First-principles data

HfGeO4 (I41/a) (temperature: 300) was studied in r2SCAN meta-GGA, where its lattice thermal conductivity along [001] at 300 K obtained by solving the BTE with r2SCAN force constants equals 9.65 W/(m K) and its lattice heat conductivity over linear thermal expansivity (λ$_{lat}$/α) at 300 K with the r2SCAN functional equals 2.63 MW/m. Within r2SCAN meta-GGA, the (2-1-12) surface of YGeAsO6 (P312) is found to have a specific surface energy of 1.2 J/m2. Within r2SCAN meta-GGA, Li2MgNb4O8 (P2/m) is found to have a ρ of 5.80 g/cm3, an energy above the convex hull of competing phases of 5 meV per atom and a cohesive energy (E$_{coh}$) of 6.22 eV atom⁻¹. Within r2SCAN meta-GGA, In$_4$S$_3$ (P4$_2$/m, No. 84) is found to have a magnetic moment per atom of 0.0 Bohr magnetons per atom. Within r2SCAN+rVV10, MoP2S2 (P3m1) (temperature: 300) is found to have a lattice thermal conductivity along [001] at 300 K obtained by solving the BTE with r2SCAN force constants of 0.73 W/(m K). Within r2SCANh, BaWON2 (Pna21) is found to have a computed band-gap energy of 1.9 eV. Within r2SCAN meta-GGA, AgAlSi$_2$As$_4$ (I-42m, No. 121) is found to have a ρ of 4.57 g/cm3, an energy above the convex hull of competing phases of 103 meV per atom and a cohesive energy (E$_{coh}$) of 3.54 eV atom⁻¹. YCuSi (P6$_3$/mmc, No. 194) was studied in Meep, on r2SCAN, where its photomask dense-line image contrast equals 94.1 % and its mask's best-focus shift between two pitches equals 9.0 nm. cubic SrCuO$_3$ was studied in r2SCAN, for the best-conducting or the mean polarisation, where its lowest plasmon energy for the most conductive or the average polarisation equals 4.62 eV. Ru$_3$OsGa$_4$Al$_4$ (P4mm, No. 99) was studied in r2SCAN meta-GGA, where its formation energy equals -0.5 eV atom⁻¹. Within HSEsol, Ba6Sn2NBr (P21/c) is found to have a computed minimum direct energy gap of 0.91 eV, a ρ of 5.07 g/cm3 and an energy above the convex hull of competing phases of 9 meV per atom. Na$_3$C$_6$S (P2$_1$/m, No. 11) was studied in DFT (PBEsol), where its formation energy equals -0.3 eV atom⁻¹. PbHfV$_2$O$_8$ (P2$_1$/c, No. 14) was studied in r2SCAN+U, where its ρ equals 7.06 g/cm3. The (001) surface of Li21Cr6Mn2Si16H2F17 (I4/mmm) was studied in r2SCAN meta-GGA, where its specific surface energy equals 1.5 J/m2. The (010) surface of Rb2Ag5Au5 (Pmmm) (another cut) was studied in r2SCAN meta-GGA, where its E$_{vac}$ − E$_F$ equals 2.9 eV. Within HSE06 hybrid DFT, galaxite (manganese aluminum oxide) (temperature: 300, grain: 20) is found to have a relative weight of the four-phonon channel in the scattering of phonons that carry heat, from HSE06-based Boltzmann transport at 300 K of 2.7 % and a phonon mean free path at 50% cumulative lattice thermal conductivity at 300 K (BTE, HSE06) of 66.8 nm. Within r2SCAN meta-GGA, K$_3$TaNb$_2$B$_6$O$_{18}$ (Pmn2$_1$, No. 31) is found to have a ρ of 3.43 g/cm3, an energy above the convex hull of competing phases of 11 meV per atom and a cohesive energy (E$_{coh}$) of 6.44 eV atom⁻¹. Within AMSET without the carriers' screening of phonons (r2SCAN's bands fitted to HSE06's, with spin-orbit coupling), AgAlGeSe$_4$ (I-4, No. 82) (temperature: 600, bands: hse06, carriers: holes, doping: 19) is found to have a hole mobility at 600 K (AMSET) of 4 cm2/V·s, a μ$_h$ (AMSET, 600 K, second-best axis) of 4 cm2/V·s, a relative contribution of polar optical phonons to hole scattering in the pure crystal at 600 K of 90 %, a polar optical phonon scattering rate of holes in the pure crystal at 600 K of 237.2 per ps, an AMSET-calculated mobility at 600 K for a hole concentration of 10¹⁹ cm⁻³ of 3 cm2/V·s and a p-type conductivity at p = 10¹⁹ cm⁻³ and 600 K (AMSET) of 5 S/cm. Rb$_4$LiSn$_8$TeBr$_{19}$ (P1, No. 1) was studied in HSEsol, of the electrons alone, at long wavelengths, where its refractive index equals 2.165 and its optical birefringence equals 0.345. Experimentally, MoO3 (Pnma) has a density of 4.696 g/cm³ (299 K). Experimentally, MoO3 (rhombic, Pnma) has a cohesive energy of 5.5367 eV per atom (0 K). MoO3 (Pc) was studied in r2SCAN meta-GGA, where its ρ equals 4.47 g/cm3, its energy above the convex hull of competing phases equals 5 meV per atom and its cohesive energy (E$_{coh}$) equals 5.60 eV atom⁻¹. Within G0W0 with the Bethe-Salpeter equation (from r2SCAN), monoclinic indium orthotantalate (remark: estimated for the indirect exciton, with the direct one at 5.30 eV) is found to have a computed G0W0+BSE optical gap of 5.08 eV. LaAgTi$_2$O$_6$ (Cmmm, No. 65) (gap: own, wavelength: 589, thickness: 500) was studied in r2SCAN with independent particles and r2SCANh's gap, where its variation of the optical absorption onset with polarisation equals 0.44 eV, its absorption coefficient at 589 nm equals 0.00 per μm, its theoretical maximum solar cell efficiency for a film 500 nm thick equals 2.4 %, its high-frequency dielectric constant ε$_∞$ in the independent-particle approximation equals 5.70 and its Abbe number equals 16.4. MgInN$_2$ (I-42d, No. 122) was studied in r2SCAN+rVV10, where its ρ equals 4.82 g/cm3, its energy above the convex hull of competing phases equals 404 meV per atom, its cohesive energy (E$_{coh}$) equals 3.59 eV atom⁻¹ and its density of states at the Fermi energy equals 0.46 per eV per atom. GaSiSe (P-3m1, No. 164) was studied in HSE06 hybrid DFT, where its computed band-gap energy equals 1.7 eV.